Calculated properties

Formula	Symmetry	Case	Functional	Remark	Result
CsCdBr3	Pm-3m	on the lattice of CsPbBr3	r2SCAN	-	Poisson's ratio ν_H in the Hill approximation 0.193; polycrystalline P-wave velocity 2.147 km s⁻¹; shear sound speed (polycrystalline) 1.324 km s⁻¹; Debye characteristic temperature from elastic data 125.3 K
Ga8P5As3	Pm	-	r2SCAN+rVV10	-	reciprocal of the direction-averaged inverse hole effective mass 0.205 mₑ
hexagonal close-packed La	-	-	r2SCAN	-	average DOS within approximately ±0.2 eV of the Fermi level 1.874 states/eV per atom; ⟨v_F⟩ 3.590 10⁵ m/s
ZrRu2Nb2N5	Imm2	-	PBEsol	-	calculated E_gap 0.00 eV
Hg2Zn2STe3	Pm	-	PBEsol	-	calculated E_gap 0.00 eV
NbAl5	P6_322	-0.8% uniaxial strain along [0001]	PBE	-	calculated E_gap 0.00 eV
TaSnS4	P-3m1	-	r2SCAN	doubtful: it includes the strain energy of another functional's geometry	enthalpy of formation -0.67 eV/atom
LaAlO3	P-3m1	-	PBEsol	-	reciprocal of the direction-averaged inverse hole effective mass 1.431 mₑ
WMo2Pt6	C2/m	-	SCAN	-	average DOS within approximately ±0.2 eV of the Fermi level 0.518 states/eV per atom
Cd2SSe	-	2D slab	LDA	doubtful	VBM depth below vacuum 5.13 eV
ZrTaSi2	P2_1/m	-1.6% uniaxial strain along [001]	PBEsol	-	average DOS within approximately ±0.2 eV of the Fermi level 0.456 states/eV per atom; strain energy 2.537 meV atom⁻¹; σ_uniaxial (tensile > 0) -3.201 GPa
PtSSe	C2/m	-2.4% biaxial strain in the (001) plane, other dimensions held	LDA	-	strain energy 17.49 meV atom⁻¹; ⟨σ_∥⟩ (tension positive) -6.919 GPa